Computed values

According to r²SCAN+rVV10 and r²SCAN, H3OCdCl3 (No. 62) has a frequency ω of the strongest infrared-active mode of 2719 cm^-1, an IR intensity of the most intense mode of 3464 km/mol, a ΣI_IR of 10526 km/mol and a wavenumber of the highest-lying longitudinal polar phonon of 3222 cm^-1.